compound; space group; system; theory; result
LaNiZn intermetallic; P-62m, #189; (10-10) slab, NM calculation; DFT-r2SCAN; surface energy 1.05 J/m2
TcPd2 intermetallic; Immm, #71; -; DFT-r2SCAN; calculated VBM–CBM gap 0.00 eV
thortveitite-type Ca2As2O7; -; -; DFT-HSE06; "calculated direct band gap 5.76 eV; bandgap calculated with spin–orbit coupling (SOC) 5.76 eV; mass density 3.56 g/cm3; signed distance to the hull of all other phases (positive above) -17 meV per atom"
MnFe3Si8; P4/mmm; -; DFT-r2SCAN; "mass density 4.99 g/cm3; signed distance to the hull of all other phases (positive above) 67 meV per atom; cohesive energy 4.75 eV/atom; D(EF) 0.33 per eV per atom"
V4AlC3 MAX phase; -; (0001) slab; DFT-r2SCAN; surface energy 2.43 J/m2
Cu3InTe4; I-42m; -; DFT-r2SCAN; B0 55 GPa
Ta4SiC2; Cmcm, #63; (130) slab; BEEF-vdW, on RPBE's structures; BEEF-vdW adsorption energy of CO -1.53 eV
Zr3Mo8SiO32; P1, #1; NM calculation; r²SCANh; enthalpy of formation -2.40 eV/atom
Ca3Ni3Cu; Cmcm; (010) surface; RPBE; "Ead of H using RPBE -0.47 eV; CO adsorption energy (RPBE) -1.746 eV; RPBE-calculated ΔE_ads(H) − ΔE_ads(CO) 1.28 eV"
BaCu4Al8 intermetallic; I4/mmm, #139; -; r²SCAN+rVV10; B0 96 GPa
Sc4In2O9 (scandium indium oxide); P-3c1, #165; -; DFT-r2SCAN; cell volume per atom 12.1 Å³ per atom
InAl2N3 (indium aluminum nitride); Cmc21, #36; -; HSEsol; cell volume per atom 11.6 Å³ per atom